Computed values

LDA run on O2 Si1 (space group P6222) (remark: doubtful) finished: mh* (harmonic average over directions) = 2.602 mₑ
r2SCAN run on K1 La1 O6 Ti2 (space group Amm2) (remark: doubtful) finished: mh* (harmonic average over directions) = 1.219 mₑ
PBEsol run on As1 In6 P5 (space group Cm), +2% [001] uniaxial strain finished: mh* (harmonic average over directions) = 0.074 mₑ, strain energy = 2.540 meV atom⁻¹, uniaxial stress (tension positive) = 1.726 GPa
PBE+D3(BJ) run on Ga1 In3 S2 Se2 (space group R3m), under biaxial strain of -0.5% in the (0001) plane finished: mh* (harmonic average over directions) = 0.239 mₑ
r2SCAN run on cubic Ba2BiSbO6, under biaxial strain of -1.2% in the (001) plane finished: mh* (harmonic average over directions) = 0.625 mₑ, strain energy = 4.718 meV atom⁻¹, mean in-plane stress (negative in compression) = -3.793 GPa
r2SCAN+D3(BJ) run on Cd2I3Cl (space group R-3m), +0.8% biaxial strain in the (0001) plane (remark: doubtful) finished: mh* (harmonic average over directions) = 0.681 mₑ
r2SCAN+D3(BJ) run on LaYAl2O6 (space group Imm2) (remark: doubtful) finished: mh* (harmonic average over directions) = 1.067 mₑ
PBE+D3(BJ) run on Al1 As2 Ga1 In2 P2 (space group Pmm2) finished: mh* (harmonic average over directions) = 0.169 mₑ
PBEsol run on sillimanite (Al2SiO5), under biaxial strain of +3% in the (100) plane (remark: doubtful) finished: mh* (harmonic average over directions) = 2.362 mₑ, strain energy = 16.90 meV atom⁻¹
PBE run on Pt1 S2 Se2 Zr1, freestanding sheet, biaxially strained in plane by +0.8% finished: mh* (harmonic average over directions) = 0.807 mₑ, strain energy = 1.110 meV atom⁻¹, average in-plane stress σ2D (+ tensile, − compressive) = 0.628 N/m
r2SCAN run on Ba1 O6 Sr1 Zr2 (space group Cmmm) (remark: doubtful) finished: mh* (harmonic average over directions) = 1.267 mₑ
PBEsol run on Mg3 O7 Zn4 (space group R3m), ordered R3m structure with 29% unlike-atom pairs finished: mh* (harmonic average over directions) = 0.728 mₑ
PBEsol run on Al2 O6 Sr1 Ti1 (space group R32), at p = 5 GPa finished: mh* (harmonic average over directions) = 1.458 mₑ
PBE+D3(BJ) run on Ag2 Br1 I1 (space group C2/m), [010]–[100] shear strain: +2.4% (remark: doubtful) finished: mh* (harmonic average over directions) = 0.533 mₑ
mBJ run on RbO4Cl (space group F-43m), +2.4% biaxial strain in the (001) plane (remark: doubtful) finished: mh* (harmonic average over directions) = 5.715 mₑ
r2SCAN run on MgZnO2 (space group R-3m), +1.2% uniaxial strain along [0001] finished: mh* (harmonic average over directions) = 1.101 mₑ
r2SCAN run on Ge1 O8 Si1 Sn2 (space group Immm), biaxially strained by +3% in the (001) plane, cell otherwise fixed finished: mh* (harmonic average over directions) = 1.472 mₑ
LDA run on Al1 In1 O3 (space group R3c) finished: mh* (harmonic average over directions) = 2.628 mₑ
LDA run on ZrTiO4 (space group I-4m2), +2% biaxial strain in the (001) plane (remark: doubtful) finished: mh* (harmonic average over directions) = 2.182 mₑ
LDA run on Ga2 In3 N6 Sc1 (space group C2/m) finished: mh* (harmonic average over directions) = 0.593 mₑ
r2SCAN run on ilmenite-type LiAsO3 (space group R-3) finished: mh* (harmonic average over directions) = 3.036 mₑ
PBEsol run on Hf2 K1 O6 Y1 (space group Amm2) finished: mh* (harmonic average over directions) = 1.618 mₑ
PBEsol run on K1 Na1 O6 Ta2 (space group P4/mmm) (remark: doubtful) finished: mh* (harmonic average over directions) = 1.536 mₑ
LDA run on RbGaH4 (space group I-4m2), +3% shear strain between [001] and [110] finished: mh* (harmonic average over directions) = 0.863 mₑ, strain energy = 0.066 meV atom⁻¹, shear stress = 0.060 GPa
MS2 run on Al2 Cd1 Ga2 Mg1 O8 (space group Imm2), -2% [100] uniaxial strain finished: mh* (harmonic average over directions) = 1.392 mₑ
PBE run on Al2 In1 N3 (space group Cm), under biaxial strain of -0.8% in the (100) plane (remark: doubtful) finished: mh* (harmonic average over directions) = 1.116 mₑ
PBE+D3(BJ) run on Mo3 S8 W1 (space group Imm2), under biaxial strain of -0.5% in the (010) plane finished: mh* (harmonic average over directions) = 0.715 mₑ, strain energy = 0.915 meV atom⁻¹, mean in-plane stress (negative in compression) = -1.468 GPa
LDA run on defect chalcopyrite ZnIn2Te4, at p = 6 GPa finished: mh* (harmonic average over directions) = 0.137 mₑ
PBEsol run on InY3Al2N6 (space group Cm) finished: mh* (harmonic average over directions) = 0.685 mₑ
PW91 run on Al2 Ga1 N4 Sc1 (space group Pm), [001]–[010] shear strain: +5.4% (remark: doubtful) finished: mh* (harmonic average over directions) = 2.529 mₑ
PBE+D3(BJ) run on Sb4 Se3 Te3, freestanding sheet, biaxially strained in plane by +4.5% finished: mh* (harmonic average over directions) = 0.899 mₑ, strain energy = 30.07 meV atom⁻¹, average in-plane stress σ2D (+ tensile, − compressive) = 3.298 N/m
PBE run on cubic perovskite YAlO3 finished: mh* (harmonic average over directions) = 0.752 mₑ, shear modulus (VRH average) = 137.7 GPa, Young's modulus (Voigt–Reuss–Hill average) = 336.5 GPa, c11 = 368.8 GPa, c12 = 117.8 GPa